Ba4Sn2TiNbO12 [I4/mmm, no. 139] by r2SCAN (remark: doubtful: it includes the strain energy of another functional's geometry) -> energy relative to the composition-weighted average of Ba2SnTiO6 and Ba2SnNbO6 in their P4/mmm forms -11.17 meV atom⁻¹